DFT results

Calculations on hexafluoroacetylacetone (enol) adsorbed on hydroxylated monoclinic ZrO2(-111), with 4.5 bridging OH per nm² (coverage 0.75 per nm², reacted: split into C5HO2F6 (on Zr) and H (on O), 1 O-H bond opened) with r2SCAN+rVV10 (remark: not checked against measurements; other products may be lower) yield an E$_{ads}$ for reactive adsorption from the gas phase (negative if exothermic) of -2.10 eV.
With ωB97M-V/SMD//B3LYP-D4, we obtain for Si(GeH$_3$)(SiH$_3$)(OH)-H + H2O (aqueous Si-H cleavage, SiGe cluster model) (3 additional explicit water molecules, pure water, associative pathway, not the lowest one found) (remark: this method missed its lab check; a structure keeps a stray imaginary mode) an effective activation Gibbs energy at 25 °C (maximum rise above the lowest preceding minimum, reactants included) of 110.8 kJ/mol.
With r2SCAN+rVV10, we obtain for an O atom (in CO; bonded to C) of reacted W(CO)6 (split into C5O5W (on Si) and CO (on Si)) on bare Si(100), with buckled dimers (p(2×2)) (coverage 0.85 per nm²) (remark: other products may be lower) a bonded O–C distance of 1.14 Å and a vertical distance above the highest heavy atom of the adsorbate-free surface of 1.9 Å.
With scalar-relativistic r2SCAN, we obtain for the P + Tl system (two neutral atoms in free space) (lowest-energy electronic solution found, classical scattering integral over the repulsive part of the pair potential, energy as E$_{CM}$) (remark: not checked against measurements) a MTCS at 100 eV of 4.22 Å², a MTCS at 300 eV of 2.63 Å², a MTCS at 1000 eV of 1.42 Å² and a MTCS at 3000 eV of 0.717 Å².
With CCSD(T)//ωB97X-D3(BJ), we obtain for dissociative electron capture by gaseous SiCl$_2$I$_2$ to give SiClI$_2$ + Cl⁻ (remark: not checked against measurements) a thermodynamic threshold energy at 0 K of 0.87 eV.
Calculations on gaseous PH2Ph (name: phenylphosphine) with PBE0-D3(BJ)//ωB97X-D3(BJ) (remark: not checked against measurements) yield an IE_v of 9.07 eV and an adiabatic ionisation energy of 8.12 eV.
Calculations on Al on N's site in wurtzite AlN (P63mc) (in its lowest form at each charge) with HSE06 hybrid DFT (remark: not checked against measurements) yield a formation energy relative to the unstrained crystal at -1.5% hydrostatic volume strain, defect charge 0 of 401 meV, a formation energy relative to the unstrained crystal at +1.5% hydrostatic volume strain, defect charge 0 of -396 meV, a formation energy at -2% (001) biaxial strain relative to the unstrained crystal, q = 0 of 542 meV, a strain-induced shift in formation energy for the lowest-energy defect orientation, uniaxial stress along [100], -1% strain, q = 0 of 99 meV and a strain-induced shift in formation energy for the lowest-energy defect orientation, uniaxial stress along [100], +1% strain, q = 0 of -114 meV.
Calculations on a Ga atom (bonded to 4 O; 3.75 Å from the defect) at an O vacancy holding two H (charge +2; as one H on metal and a hydroxyl; the missing O was bonded to 2 In and 1 Zn; nearest metals In at 1.9 Å, Zn at 2.3 Å, In at 2.6 Å, Ga at 2.9 Å and Ga at 3.3 Å) in amorphous 3:2:1 indium-gallium-zinc oxide with r2SCAN meta-GGA (remark: not checked against measurements; a learned potential made the glass; without the cell's charged background, about 0.2 eV higher per unit of positive charge; with the core hole its sign may differ) yield an initial-state Ga 1s binding energy relative to the average for gallium in the defect-free film of 0.01 eV and an initial-state Ga 1s core-level binding energy shift relative to the same atom in the defect-free structure of 0.03 eV.
Calculations on a surface Ru atom (bonded to 6 Al and 4 Ru, and to 2 F of the adsorbate; 0.1 Å above the adsorbate-free surface's top heavy atom) beside reacted hexafluorobutadiene (split into 3 × F (on Al and Ru) and C4F3 (on Al and Ru)) on bare, unpassivated (110) RuAl (adsorbed at a surface density of 1.00 × 10¹⁴ per cm²) with RPBE ΔSCF on r2SCAN+rVV10 geometries (remark: its lab check passed, but had no case like this; other products may be lower) yield a Ru 3d5/2 CLS relative to the substrate component of 0.04 eV.
With r2SCAN+rVV10, we obtain for polar o-Hf$_{0.5}$Zr$_{0.5}$O$_2$ with 6.25% of the cations replaced by Ti (fully relaxed, single Hf$_{15}$Zr$_{15}$Ti$_2$O$_{64}$ SQS) a CN_eff(Ti) of 5.9, a mean bond length around Ti of 2.015 Å, a CN_eff(Hf) of 6.8, a mean bond length around Hf of 2.130 Å, a CN_eff(Zr) of 6.7 and a mean bond length around Zr of 2.143 Å.
With transition-state theory on r2SCAN+rVV10, we obtain for the reaction Si-H + HF → Si-F + H2 of one molecule with one Si-H bond in hydrogenated amorphous silicon nitride (SiN:H) with 20% H (modelled as Si44N62H26) (at one 1.49 Å bond picked as typical, with the attacked Si bonded to 1 H and 3 N, and the leaving H to 1 Si) (remark: not checked against measurements; the glass is a bond-switching model; no tunnelling or back reaction) a log₁₀ A (pre-exponential factor A in s⁻¹, with zero-point correction, 25 °C) of 14.2, a log10 of the first-order rate constant in s⁻¹ at 400 °C for a molecule adjacent to the bond of -0.9, a log10(r/s⁻¹) for the per-bond rate r at 400 °C and an equilibrium gas pressure of 1 bar of -4.0, a log₁₀ A (pre-exponential factor A in s⁻¹, with zero-point correction, 400 °C) of 13.3, a log10 of the first-order rate constant in s⁻¹ at 900 °C for a molecule adjacent to the bond of 4.9 and a log10(r/s⁻¹) for the per-bond rate r at 900 °C and an equilibrium gas pressure of 1 bar of 0.4.
Calculations on a short-circuited Ru(0001)/Hf$_{0.5}$Zr$_{0.5}$O$_2$(111)/Ru(0001) capacitor with a polar Pca2_1 film (6 cation planes thick, ordered alloy, hcp Ru strained to fit the film, abrupt single-domain model, polarization counted from cubic fluorite, with 1/2 O removed for each outermost cation at its top interface, polarized toward the top interface, at the interface that the polarization points away from) with r2SCAN+rVV10 (remark: not checked against measurements) yield a number of contacts per unit area between film Hf and electrode Ru atoms of 15.5 per nm², a length of the shortest contact between hafnium in the film and ruthenium in the electrode of 2.99 Å and an interatomic distance averaged over Hf(film)···Ru(electrode) contacts of 3.42 Å.